Computed values

1. a-Si3N4 surface at coverages of 4.3 nm⁻² for NH2 and 4.3 nm⁻² for NH, N atom (in a molecule with no bond to the surface; bonded to 2 C and Si; one of 2 alike) of intact adsorbed SiMe2(NMe2)2, coverage 0.86 per nm²: PBEsol ΔSCF on r²SCAN+rVV10 geometries (remark: its lab check passed, but had no case like this; one small patch, and a learned potential made the glass; the surface is metastable, as it has a lower form) N 1s BE (vs. E_vac of the adsorbate-free surface, one-point calibration to experiment) 403.15 eV, XPS chemical shift of N 1s from the substrate component 1.99 eV
2. dimerized Si(100) (2×1) fully covered by OH/H pairs, one per dimer, with the OH groups in line along one side of the row, N atom (in a molecule with no bond to the surface; bonded to H and 2 C) of intact adsorbed imidazole, coverage 0.85 per nm²: PBEsol ΔSCF on r²SCAN+rVV10 geometries (remark: the surface is metastable, as it has a lower form) N 1s BE (vs. E_vac of the adsorbate-free surface, one-point calibration to experiment) 406.18 eV
3. (001)-oriented monoclinic HfO2 after surface hydroxylation (7.6 × 10¹⁴ OH/cm² in bridging sites), N atom (bonded to 2 H and N, and to Hf of the surface; donating an H bond to O) of intact adsorbed N2H4, coverage 0.95 per nm²: PBEsol ΔSCF on r²SCAN+rVV10 geometries (remark: its lab check passed, but had no case like this) N 1s BE (vs. E_vac of the adsorbate-free surface, one-point calibration to experiment) 405.71 eV